Calculated properties

r2SCAN+rVV10 predicts that a (001)-oriented surface of cesium iridium phosphide (Cs3Ir4P4) [I4/mmm] has a surface energy of 0.17 J/m².
r²SCAN gives lanthanum lutetium chromium oxide (LaLu3Cr6O24) [C2] a mass per unit volume of 4.76 g/cm^3, an energy above the convex hull of competing phases of 19 meV atom⁻¹ and a cohesive energy Ec of 5.56 eV per atom.
r2SCAN+rVV10 predicts that lithium magnesium oxide (Li2MgO2) [P-3m1] has an incompressibility of 119 GPa.
r2SCAN+rVV10 gives the Zn3SbTe2 (010) surface [Imm2] a surface energy of 0.42 J/m².